Calculations on interstitial H near the interface of Al2O3 on As-terminated GaAs(001) (1.0 Å into the GaAs from interface 2, the lower As-terminated (001) face of GaAs against Al2O3, bonded to 1 As at charge +1, bonded to 1 As at charge -1) with DFT-r2SCAN (remark: one site in one model; one charge is only metastable; the same calculation in HSE06 missed its lab check) yield an E$_t$ − E$_v$ (+1/0), GaAs of 1.12 eV.